r²SCAN molecular dynamics predicts that the recoil ejection of Hf from the surface of rearranged form of bare monoclinic HfO2(001), then modified (added HCl: 0.9 per nm²) (kick along the outward normal to the Hf atom, which has 5 Hf-O and 1 Hf-Cl bonds to the surface and lies 1.97 Å below the highest atom, 1.06 nm² cell at 0 K, one trajectory after a recoil of 17.58 eV, the departing fragment being the kicked atoms with any ligands that hung on them, less any that have broken away) (remark: may be off, as the trajectory didn't conserve energy well) has a kinetic energy associated with the fragment's normal velocity at 112.3 fs of 3.04 eV, a kinetic energy associated with the fragment's normal velocity at 145.3 fs of 1.68 eV, a kinetic energy associated with the fragment's normal velocity at 182.8 fs of 1.52 eV and a kinetic energy associated with the fragment's normal velocity at 224.8 fs of 1.10 eV.
r²SCAN molecular dynamics gives the recoil ejection of AlF from the surface of fluorinated α-Al<sub>2</sub>O<sub>3</sub>(0001), 15.3 F nm⁻² in bridging sites (kick along the outward normal to the group AlF as a whole with ligands that it shared with its neighbours, which has 3 Al-O, 2 Al-F and 1 F-Al bonds to the surface and whose Al lies 0.84 Å below the highest atom, 1.37 nm² cell at 0 K, one trajectory after a recoil of 7.416 eV, the departing fragment being the kicked atoms with any ligands that hung on them, less any that have broken away) (remark: may be off, as the trajectory didn't conserve energy well) a kinetic energy associated with the fragment's normal velocity at 154.67 fs of 0.21 eV.